{"compound": "La₅YF₁₈ (lanthanum yttrium fluoride)", "space_group": "C2", "method": "DFT-r2SCAN", "volume [Å³/atom]": 13.3}